{"compound": "a-InGaO (In:Ga = 1:5)", "system": "O atom (bonded to 3 Ga at 1.82 to 1.89 Å), quenched structure 6, no defects", "method": "HSE06 on r2SCAN geometries", "remark": "such values missed their lab check; a learned potential made the glass", "¹⁷O NMR quadrupolar coupling parameter C_Q [MHz]": 5.42}
{"compound": "amorphous indium gallium zinc oxide with an atomic ratio of In:Ga:Zn = 1:3:6", "system": "O atom (bonded to 1 In, 1 Ga and 2 Zn; 3.21 Å from the defect) at an O vacancy (charge 0; the missing O was bonded to 2 Ga and 1 Zn; nearest metals Ga at 1.0 Å, Ga at 2.0 Å, Zn at 2.4 Å, Zn at 3.1 Å and Zn at 3.6 Å)", "method": "LAK on r2SCAN geometries", "remark": "such values missed their lab check; a learned potential made the glass; the sign means little, as η is near 1", "¹⁷O NMR quadrupolar coupling parameter C_Q [MHz]": -2.60}
{"compound": "a-GaZnO (Ga:Zn = 5:1)", "system": "O atom (bonded to 2 Ga and 1 Zn; 2.72 Å from the defect) at interstitial H (charge -1; as H on metal; nearest metals Zn at 1.7 Å, Ga at 1.7 Å, Zn at 2.5 Å, Ga at 2.9 Å and Ga at 3.1 Å)", "method": "HSE06 on r2SCAN geometries", "remark": "such values missed their lab check; a learned potential made the glass; usually not the lowest form at this charge", "¹⁷O NMR quadrupolar coupling parameter C_Q [MHz]": -5.67}
{"compound": "amorphous indium gallium zinc oxide with an atomic ratio of In:Ga:Zn = 1:4:1", "system": "O atom (bonded to 2 Ga and 1 Zn; 3.83 Å from the defect) at interstitial H (charge +1; as a hydroxyl; nearest metals Ga at 2.3 Å, Zn at 2.4 Å, Zn at 2.4 Å, Ga at 2.7 Å and Ga at 3.0 Å)", "method": "r²SCAN", "remark": "such values missed their lab check; a learned potential made the glass", "¹⁷O NMR quadrupolar coupling parameter C_Q [MHz]": 4.25, "EFG asymmetry parameter η": 0.16}
{"compound": "a-InZnO (In:Zn = 5:1)", "system": "O atom (bonded to 4 In; 2.87 Å from the defect) at an O vacancy (charge +2; the missing O was bonded to 3 In; nearest metals In at 2.3 Å, In at 2.5 Å, In at 2.8 Å, In at 3.2 Å and In at 3.2 Å)", "method": "r²SCAN", "remark": "such values missed their lab check; a learned potential made the glass", "¹⁷O NMR quadrupolar coupling parameter C_Q [MHz]": 2.26, "EFG asymmetry parameter η": 0.46}
{"compound": "amorphous indium gallium zinc oxide with an atomic ratio of In:Ga:Zn = 3:2:1", "system": "O atom (bonded to 2 In, 1 Ga and 1 Zn at 1.90 to 2.23 Å), quenched structure 8, no defects", "method": "HSE06 on r2SCAN geometries", "remark": "such values missed their lab check; a learned potential made the glass", "¹⁷O NMR quadrupolar coupling parameter C_Q [MHz]": 1.80}
{"compound": "a-InZnO (In:Zn = 2:1)", "system": "O atom (bonded to 4 In; 3.55 Å from the defect) at interstitial H (charge -1; as H on metal; nearest metals In at 1.9 Å, In at 2.0 Å, Zn at 2.9 Å, In at 3.1 Å and In at 3.1 Å)", "method": "HSE06 on r2SCAN geometries", "remark": "such values missed their lab check; a learned potential made the glass; usually not the lowest form at this charge; the sign means little, as η is near 1", "¹⁷O NMR quadrupolar coupling parameter C_Q [MHz]": 0.72}
{"compound": "a-InGaO (In:Ga = 3:1)", "system": "O atom (of a hydroxyl; neighbours In at 2.16 Å (which has 5 O), In at 2.36 Å (7 O), In at 2.47 Å (6 O); H at 0.979 Å; 0.98 Å from the defect) at interstitial H (charge +1; as a hydroxyl; nearest metals In at 2.7 Å, In at 2.7 Å, In at 2.8 Å, In at 2.9 Å and In at 3.0 Å)", "method": "LAK on r2SCAN geometries", "remark": "such values missed their lab check; a learned potential made the glass; includes a lasting rearrangement of the glass", "¹⁷O NMR quadrupolar coupling parameter C_Q [MHz]": -5.74, "EFG asymmetry parameter η": 0.53}
{"compound": "a-GaZnO (Ga:Zn = 2:1)", "system": "O atom (bonded to 3 Ga; 3.24 Å from the defect) at an O vacancy holding one H (charge -1; as H on metal; the missing O was bonded to 2 Ga and 2 Zn; nearest metals Ga at 1.6 Å, Ga at 2.1 Å, Zn at 2.4 Å, Zn at 3.3 Å and Zn at 3.4 Å)", "method": "HSE06 on r2SCAN geometries", "remark": "such values missed their lab check; a learned potential made the glass; metals trap two of the electrons; includes a lasting rearrangement of the glass", "¹⁷O NMR quadrupolar coupling parameter C_Q [MHz]": 6.43}
{"compound": "amorphous indium gallium zinc oxide with an atomic ratio of In:Ga:Zn = 3:1:1", "system": "O atom (neighbours In at 2.02 Å (which has 5 O), In at 2.07 Å (5 O), In at 2.31 Å (5 O); 2.58 Å from the defect) at interstitial H (charge -1; as H on metal; nearest metals Zn at 1.6 Å, In at 2.3 Å, In at 2.6 Å, Zn at 3.7 Å and Ga at 3.7 Å)", "method": "LAK on r2SCAN geometries", "remark": "such values missed their lab check; a learned potential made the glass; usually not the lowest form at this charge; includes a lasting rearrangement of the glass", "¹⁷O NMR quadrupolar coupling parameter C_Q [MHz]": 4.34, "EFG asymmetry parameter η": 0.62}
{"compound": "amorphous In-Ga-Zn oxide (In:Ga:Zn = 4:1:1)", "system": "O atom (of a hydroxyl; neighbours Ga at 2.05 Å (which has 6 O), In at 2.26 Å (5 O), In at 2.34 Å (6 O); H at 0.991 Å; 0.99 Å from the defect) at interstitial H (charge +1; as a hydroxyl; nearest metals Ga at 2.7 Å, In at 2.7 Å, In at 2.8 Å, In at 2.9 Å and In at 3.0 Å)", "method": "HSE06 on r2SCAN geometries", "remark": "such values missed their lab check; a learned potential made the glass; includes a lasting rearrangement of the glass", "¹⁷O NMR quadrupolar coupling parameter C_Q [MHz]": -4.79, "EFG asymmetry parameter η": 0.69}
{"compound": "amorphous InGaZnO4", "system": "O atom (bonded to 2 In, 1 Ga and 1 Zn; 3.43 Å from the defect) at an O vacancy with one H 4.0 Å away (charge -1; as H on metal; the missing O was bonded to 1 In, 1 Ga and 1 Zn; the metals nearest to the vacant site are Ga at 1.4 Å, In at 1.7 Å, Zn at 2.2 Å, Zn at 3.3 Å and In at 3.5 Å)", "method": "r²SCAN", "remark": "such values missed their lab check; a learned potential made the glass; metals trap two of the electrons, and in HSE06 such forms are almost never as stable as charge +1", "¹⁷O NMR quadrupolar coupling parameter C_Q [MHz]": 3.68, "EFG asymmetry parameter η": 0.33}
{"compound": "amorphous indium gallium zinc oxide with an atomic ratio of In:Ga:Zn = 1:2:1", "system": "O atom (of a hydroxyl; neighbours Ga at 1.93 Å (which has 4 O), Zn at 1.98 Å (4 O), In at 2.43 Å (6 O); H at 0.985 Å; 0.99 Å from the defect) at an O vacancy holding two H (charge +2; as one H on metal and a hydroxyl; the missing O was bonded to 2 Ga and 1 Zn; nearest metals Ga at 1.6 Å, Zn at 2.7 Å, Ga at 2.8 Å, Ga at 2.8 Å and Ga at 3.1 Å)", "method": "LAK on r2SCAN geometries", "remark": "such values missed their lab check; a learned potential made the glass", "¹⁷O NMR quadrupolar coupling parameter C_Q [MHz]": -4.50, "EFG asymmetry parameter η": 0.46}
{"compound": "amorphous indium gallium zinc oxide with an atomic ratio of In:Ga:Zn = 1:1:2", "system": "O atom (bonded to 1 In and 3 Zn; 2.78 Å from the defect) at an O vacancy (charge 0; the missing O was bonded to 1 Ga and 2 Zn; nearest metals Zn at 1.6 Å, Ga at 1.6 Å, Zn at 2.1 Å, Zn at 3.3 Å and Ga at 3.3 Å)", "method": "HSE06 on r2SCAN geometries", "remark": "such values missed their lab check; a learned potential made the glass; includes a lasting rearrangement of the glass", "¹⁷O NMR quadrupolar coupling parameter C_Q [MHz]": -3.64}
{"compound": "amorphous indium gallium zinc oxide with an atomic ratio of In:Ga:Zn = 2:1:3", "system": "O atom (bonded to 2 In and 2 Zn; 3.39 Å from the defect) at an O vacancy holding one H (charge -1; as H on metal; the missing O was bonded to 2 In, 1 Ga and 1 Zn; nearest metals In at 2.0 Å, In at 2.2 Å, Zn at 2.5 Å, Ga at 3.0 Å and Zn at 3.1 Å)", "method": "LAK on r2SCAN geometries", "remark": "such values missed their lab check; a learned potential made the glass; metals trap two of the electrons, and in HSE06 such forms are almost never as stable as charge +1", "¹⁷O NMR quadrupolar coupling parameter C_Q [MHz]": -2.15}
{"compound": "a-InGaO (In:Ga = 2:1)", "system": "O atom (bonded to 2 In and 2 Ga at 1.90 to 2.45 Å), quenched structure 6, no defects", "method": "HSE06 on r2SCAN geometries", "remark": "such values missed their lab check; a learned potential made the glass; the sign means little, as η is near 1", "¹⁷O NMR quadrupolar coupling parameter C_Q [MHz]": 2.58}
{"compound": "a-InZnO (In:Zn = 1:2)", "system": "O atom (bonded to 1 In and 3 Zn; 2.91 Å from the defect) at an O vacancy (charge +2; the missing O was bonded to 3 In and 1 Zn; nearest metals In at 2.2 Å, Zn at 2.2 Å, In at 2.5 Å, In at 2.5 Å and Zn at 3.2 Å)", "method": "LAK on r2SCAN geometries", "remark": "such values missed their lab check; a learned potential made the glass; includes a lasting rearrangement of the glass", "¹⁷O NMR quadrupolar coupling parameter C_Q [MHz]": 3.45}
{"compound": "a-GaZnO (Ga:Zn = 1:2)", "system": "O atom (bonded to 1 Ga and 2 Zn; to 1 Ga and 3 Zn without the defect; 2.89 Å from the defect) at an O vacancy holding one H (charge +1; as H on metal; the missing O was bonded to 3 Ga; nearest metals Ga at 1.8 Å, Ga at 1.9 Å, Ga at 2.5 Å, Zn at 3.4 Å and Zn at 3.6 Å)", "method": "LAK on r2SCAN geometries", "remark": "such values missed their lab check; a learned potential made the glass; includes a lasting rearrangement of the glass", "¹⁷O NMR quadrupolar coupling parameter C_Q [MHz]": 5.34}
{"compound": "amorphous Ga-Zn oxide (Ga:Zn = 1:1)", "system": "O atom (bonded to 2 Ga and 1 Zn; 2.67 Å from the defect) at an O vacancy (charge +2; the missing O was bonded to 2 Ga and 1 Zn; nearest metals Zn at 1.5 Å, Ga at 2.1 Å, Ga at 2.9 Å, Zn at 3.1 Å and Ga at 3.3 Å)", "method": "r²SCAN", "remark": "such values missed their lab check; a learned potential made the glass; includes a lasting rearrangement of the glass", "¹⁷O NMR quadrupolar coupling parameter C_Q [MHz]": 4.85, "EFG asymmetry parameter η": 0.09}
{"compound": "a-InZnO (In:Zn = 1:1)", "system": "O atom (bonded to 4 In; 3.36 Å from the defect) at an O vacancy holding two H (charge +2; as one H on metal and a hydroxyl; the missing O was bonded to 2 In and 2 Zn; nearest metals Zn at 1.9 Å, In at 2.1 Å, Zn at 2.6 Å, In at 3.0 Å and In at 3.6 Å)", "method": "LAK on r2SCAN geometries", "remark": "such values missed their lab check; a learned potential made the glass", "¹⁷O NMR quadrupolar coupling parameter C_Q [MHz]": -2.22}
{"compound": "amorphous indium gallium zinc oxide with an atomic ratio of In:Ga:Zn = 2:3:1", "system": "O atom (bonded to 2 Ga and 2 Zn; 2.85 Å from the defect) at interstitial H (charge -1; as a hydroxyl; nearest metals Zn at 2.4 Å, Ga at 2.6 Å, In at 2.7 Å, In at 2.8 Å and Ga at 3.0 Å)", "method": "LAK on r2SCAN geometries", "remark": "such values missed their lab check; a learned potential made the glass; it may ionize in a larger cell; metals trap two of the electrons, and in HSE06 such forms are almost never as stable as charge +1", "¹⁷O NMR quadrupolar coupling parameter C_Q [MHz]": -1.64}
{"compound": "amorphous In-Ga-Zn oxide (In:Ga:Zn = 5:1:3)", "system": "O atom (bonded to 3 In; 2.94 Å from the defect) at an O vacancy with one H 2.5 Å away (charge -1; as H on metal; the missing O was bonded to 2 In, 1 Ga and 1 Zn; the metals nearest to the vacant site are In at 1.8 Å, In at 1.9 Å, In at 2.7 Å, In at 3.3 Å and Ga at 3.6 Å)", "method": "HSE06 on r2SCAN geometries", "remark": "such values missed their lab check; a learned potential made the glass; it may ionize in a larger cell; metals trap two of the electrons, and in HSE06 such forms are almost never as stable as charge +1", "¹⁷O NMR quadrupolar coupling parameter C_Q [MHz]": 5.80}
{"compound": "amorphous indium gallium zinc oxide with an atomic ratio of In:Ga:Zn = 2:1:1", "system": "O atom (bonded to 3 In and 1 Ga; 3.83 Å from the defect) at an O vacancy with one H 2.9 Å away (charge -1; as H on metal; the missing O was bonded to 2 In, 1 Ga and 1 Zn; the metals nearest to the vacant site are Ga at 1.6 Å, In at 1.9 Å, Zn at 2.3 Å, In at 2.3 Å and Zn at 3.0 Å)", "method": "LAK on r2SCAN geometries", "remark": "such values missed their lab check; a learned potential made the glass; it may ionize in a larger cell; metals trap two of the electrons, and in HSE06 such forms are almost never as stable as charge +1", "¹⁷O NMR quadrupolar coupling parameter C_Q [MHz]": 2.73}
{"compound": "a-InGaO (In:Ga = 1:1)", "system": "O atom (bonded to 4 In; 3.91 Å from the defect) at interstitial H (charge -1; as H on metal; nearest metals In at 1.7 Å, Ga at 2.7 Å, In at 2.8 Å, Ga at 2.8 Å and Ga at 3.4 Å)", "method": "r²SCAN", "remark": "such values missed their lab check; a learned potential made the glass; usually not the lowest form at this charge", "¹⁷O NMR quadrupolar coupling parameter C_Q [MHz]": -2.64, "EFG asymmetry parameter η": 0.18}
{"compound": "amorphous In-Ga-Zn oxide (In:Ga:Zn = 2:1:2)", "system": "O atom (bonded to 1 Ga and 2 Zn; 3.48 Å from the defect) at an O vacancy with one H 3.5 Å away (charge -1; as H on metal; the missing O was bonded to 1 In, 1 Ga and 1 Zn; the metals nearest to the vacant site are Zn at 1.7 Å, In at 1.9 Å, In at 2.4 Å, Zn at 3.3 Å and In at 3.4 Å)", "method": "LAK on r2SCAN geometries", "remark": "such values missed their lab check; a learned potential made the glass; it may ionize in a larger cell; metals trap two of the electrons, and in HSE06 such forms are almost never as stable as charge +1", "¹⁷O NMR quadrupolar coupling parameter C_Q [MHz]": 4.20}
{"compound": "a-InGaO (In:Ga = 1:2)", "system": "O atom (bonded to 1 In and 2 Ga; 3.17 Å from the defect) at an O vacancy (charge 0; the missing O was bonded to 3 Ga; nearest metals Ga at 1.5 Å, In at 2.2 Å, Ga at 2.8 Å, Ga at 2.9 Å and Ga at 3.4 Å)", "method": "r²SCAN", "remark": "such values missed their lab check; a learned potential made the glass", "¹⁷O NMR quadrupolar coupling parameter C_Q [MHz]": 4.35, "EFG asymmetry parameter η": 0.00}